Simulation summary

| compound | method | remark | result |
|---|---|---|---|
| tetragonal CuInSe$_{2}$ (110) covered by orthorhombic KCuO$_{2}$ (010) | r2SCAN+rVV10 | - | W$_{sep}$ 0.16 J/m2; shortest interatomic distance across the interface 3.31 angstrom; interface dipole (ID) -1.07 eV |
| P21/c Ba2TiO4(10-1) on F-43m GaN(110) | r2SCAN+rVV10 | - | W$_{sep}$ 1.48 J/m2; shortest interatomic distance across the interface 1.90 angstrom; interface dipole (ID) -2.48 eV |
| tetragonal In$_{2}$S$_{3}$ (001) covered by C49 ZrSi$_{2}$ (010) | r2SCAN+rVV10 | this method failed a lab check: work of separation | W$_{sep}$ 2.03 J/m2 |
| hexagonal CuAlO$_{2}$ (10$\bar{1}$0) covered by orthorhombic InGaN$_{2}$ (100) [wurtzite (11-20)] | r2SCAN+rVV10 | - | W$_{sep}$ 0.82 J/m2; shortest interatomic distance across the interface 1.81 angstrom; interface dipole (ID) 0.62 eV |
| I41/a SrZnF4(112) on Pnma Cd2GeAs4(001) | r2SCAN+rVV10 | - | W$_{sep}$ 0.62 J/m2; shortest interatomic distance across the interface 2.27 angstrom; interface dipole (ID) -0.58 eV |
| tetragonal Bi$_{2}$O$_{2}$Se (112) covered by orthorhombic TiSi (001) | r2SCAN+rVV10 | this method failed a lab check: work of separation | W$_{sep}$ 1.60 J/m2 |
| cubic Si (110) covered by monoclinic La$_{2}$Si$_{2}$O$_{7}$ (011) | r2SCAN+rVV10 | - | W$_{sep}$ 0.98 J/m2; shortest interatomic distance across the interface 1.71 angstrom; interface dipole (ID) -3.02 eV |
| cubic MgAl$_{2}$O$_{4}$ (110) covered by hexagonal Zr$_{5}$Ge$_{3}$ (10$\bar{1}$0) | r2SCAN+rVV10 | this method failed a lab check: work of separation | W$_{sep}$ 2.19 J/m2 |
| cubic Cu$_{3}$TaS$_{4}$ (100) covered by cubic RhSi (100) | r2SCAN+rVV10 | this method failed a lab check: work of separation | W$_{sep}$ 0.99 J/m2 |
| t-ZrO$_{2}$ (001) covered by CsCl-type PrMg (100) | r2SCAN+rVV10 | this method failed a lab check: work of separation | W$_{sep}$ 1.54 J/m2 |
| HfO$_{2}$ (010) (Pbca) covered by hexagonal YSi$_{2}$ (10$\bar{1}$1) | r2SCAN+rVV10 | this method failed a lab check: work of separation | W$_{sep}$ 1.69 J/m2 |
| Pm-3m PdCu3(100) on P-3m1 ZrS2(0001) | r2SCAN+rVV10 | this method failed a lab check: work of separation | W$_{sep}$ 1.34 J/m2 |